Simulation summary

Q: What does SG4 give for a slab cut parallel to the (100) plane of GaInAu<sub>3</sub>Sb (about 8 Å thick (on the ordered crystal's own axes), with Al for the outermost In)?
A: The E<sub>vac</sub> − E<sub>F</sub> is 4.2 eV.

Q: What does r2SCAN+SOC give for GaNb(001) surface (space group I4<sub>1</sub>/amd) (14.8 Å film)?
A: The E<sub>vac</sub> − E<sub>F</sub> is 4.0 eV.

Task: estimate the HSE06 result for Al<sub>4</sub>Pt<sub>2</sub>RhRu(110) surface (space group P4mm) (4.3 Å film).
Answer: E<sub>vac</sub> − E<sub>F</sub> 4.9 eV

Task: estimate the r²SCAN result for Co<sub>2</sub>Se<sub>3</sub>(0001) surface (space group R-3c) (5.2 Å film) (remark: doubtful).
Answer: E<sub>vac</sub> − E<sub>F</sub> 5.5 eV

Task: estimate the r2SCAN+rVV10 result for a 2D sheet of W<sub>2</sub>NbS<sub>4</sub>Te<sub>2</sub> (space group Cm) (2 layers).
Answer: E<sub>vac</sub> − E<sub>F</sub> 5.5 eV

Task: estimate the HSE06 result for IrV<sub>3</sub>Zr<sub>2</sub>(10-10) surface (space group P6<sub>3</sub>/mmc) (4.4 Å film).
Answer: E<sub>vac</sub> − E<sub>F</sub> 3.5 eV

Task: estimate the r²SCAN result for InIr<sub>2</sub>Ti(110) surface (space group P4/mmm) (6.3 Å film).
Answer: E<sub>vac</sub> − E<sub>F</sub> 4.6 eV

Q: What does PBEsol+D3(BJ) give for a slab cut parallel to the (100) plane of ZnCuMg<sub>4</sub> (about 13 Å thick, with In for the outermost Mg)?
A: The E<sub>vac</sub> − E<sub>F</sub> is 4.2 eV.

Task: estimate the HSE06 result for Pt<sub>2</sub>ScY(110) surface (space group Fm-3m) (4.8 Å film).
Answer: E<sub>vac</sub> − E<sub>F</sub> 3.1 eV

Q: What does PBEsol give for CaSrGe(100) surface (space group P4/nmm) (7.3 Å film)?
A: The E<sub>vac</sub> − E<sub>F</sub> is 2.9 eV.

Task: estimate the mTASK result for the (110) surface of Ti4InGa (space group C2/m) (11.4 Å film).
Answer: E<sub>vac</sub> − E<sub>F</sub> 2.5 eV

Task: estimate the r²SCAN result for AgCaSr(110) surface (space group C2/m) (12.1 Å film).
Answer: E<sub>vac</sub> − E<sub>F</sub> 2.5 eV

Q: What does HSE06 give for the (11-20) surface of HfTaVC2 (space group R3m) (7.8 Å film)?
A: The E<sub>vac</sub> − E<sub>F</sub> is 3.2 eV.

Task: estimate the PBEsol result for In<sub>3</sub>AgLa<sub>2</sub>(11-20) surface (space group P3m1) (9.8 Å film).
Answer: E<sub>vac</sub> − E<sub>F</sub> 3.7 eV

Task: estimate the r2SCAN+rVV10 result for In<sub>4</sub>Rh(001) surface (space group P4/mmm) (17.9 Å film).
Answer: E<sub>vac</sub> − E<sub>F</sub> 4.0 eV

Task: estimate the HSEsol result for AlGa<sub>2</sub>Zr<sub>6</sub>(10-10) surface (space group P-62m) (6.5 Å film).
Answer: E<sub>vac</sub> − E<sub>F</sub> 3.5 eV